Simulation summary

| Compound | Symmetry | Case | Method | Remark | Result |
|---|---|---|---|---|---|
| Ti$_4$NiZn(110) | P4/mmm | film thickness 4.2 Å | LDA | - | near-Fermi-level density of states (DOS, window half-width ≈ 0.2 eV) 1.439 states/eV per atom |
| Ca$_5$Zn$_4$Ge(110) | P4/mmm | film thickness 7.6 Å | r²SCAN | - | near-Fermi-level density of states (DOS, window half-width ≈ 0.2 eV) 0.687 states/eV per atom |
| Mg2Ga2Al3 | C2/m | (001) surface, 13.3 Å film | GGA-PBEsol | - | near-Fermi-level density of states (DOS, window half-width ≈ 0.2 eV) 0.468 states/eV per atom |
| Zr$_5$In | Cmmm | - | r2SCAN+D3(BJ) | - | near-Fermi-level density of states (DOS, window half-width ≈ 0.2 eV) 1.108 states/eV per atom |
| ZrPdSn | P63/mmc | - | HSE06 | - | near-Fermi-level density of states (DOS, window half-width ≈ 0.2 eV) 0.595 states/eV per atom |
| IrRhNi2Al4 | R-3m | (11-20) surface, 6.2 Å film | GGA-PBEsol | - | near-Fermi-level density of states (DOS, window half-width ≈ 0.2 eV) 0.480 states/eV per atom |
| TaCrN(10$\bar{1}$0) | P31m | film thickness 17.5 Å | r2SCAN+rVV10 | doubtful: a missing or small moment may come from starting with too little spin, or none | near-Fermi-level density of states (DOS, window half-width ≈ 0.2 eV) 0.692 states/eV per atom |
| Nb4O5 | P42/nmc | (001) surface, 9.6 Å film | r2SCAN+SOC | - | near-Fermi-level density of states (DOS, window half-width ≈ 0.2 eV) 0.349 states/eV per atom |
| Sc$_3$Pt$_2$In | P4/mmm | - | r2SCAN+SOC | - | near-Fermi-level density of states (DOS, window half-width ≈ 0.2 eV) 0.579 states/eV per atom |
| Bi$_2$AsS(11$\bar{2}$0) | R$\bar{3}$m | film thickness 6.0 Å | HSE06 | doubtful | near-Fermi-level density of states (DOS, window half-width ≈ 0.2 eV) 0.349 states/eV per atom |
| La$_2$FePdO$_6$ | R$\bar{3}$ | - | r²SCAN | not the ground state | near-Fermi-level density of states (DOS, window half-width ≈ 0.2 eV) 0.203 states/eV per atom; spin polarisation near the Fermi level -100 %; maximum spin magnetic moment on a single atom 3.720 μB |
| Nb$_7$Mo(100) | I4/mmm | film thickness 6.9 Å | HSE06 | doubtful | near-Fermi-level density of states (DOS, window half-width ≈ 0.2 eV) 0.963 states/eV per atom |
| TaMo$_5$(10$\bar{1}$0) | P$\bar{3}$m1 | film thickness 15.5 Å | r2SCAN+D3(BJ)-ATM+SOC | doubtful | near-Fermi-level density of states (DOS, window half-width ≈ 0.2 eV) 0.641 states/eV per atom |
| PtCu$_2$Al(110) | F$\bar{4}$3m | film thickness 6.3 Å | r²SCAN | doubtful | near-Fermi-level density of states (DOS, window half-width ≈ 0.2 eV) 0.420 states/eV per atom |
| TiTaMn | - | (110) film, about 11 Å thick, with Fe for the outermost Mn | HSE06 | - | near-Fermi-level density of states (DOS, window half-width ≈ 0.2 eV) 0.485 states/eV per atom |
| Ti$_2$RuCoSi$_2$(100) | Pmn2$_1$ | film thickness 7.6 Å | r²SCAN | - | near-Fermi-level density of states (DOS, window half-width ≈ 0.2 eV) 0.760 states/eV per atom |